According to r²SCAN, the (310) surface of Bi2TiO5 (space group Cmc21) has a surface energy of 0.63 J/m2.